First-principles data

According to r2SCAN+rVV10, a freestanding (001)-oriented Hf0.5Zr0.5O2 thin film 6 cation layers thick, cut from the ferroelectric orthorhombic Pca2_1 phase (P along c, Hf and Zr in alternate planes, 1×2 periodicity, 2 OH⁻ on the positive polar surface and 2 H⁺ on the negative polar surface, doping 1 Ba_Hf and 1 V_O per 53 Å², dopant sites in the top cation layer of the positive polar surface) (remark: not checked against measurements; includes a lasting rearrangement of the host) has an incorporation energy per Ba dopant from rocksalt BaO, with monoclinic HfO2 as by-product of -1.824 eV per Ba.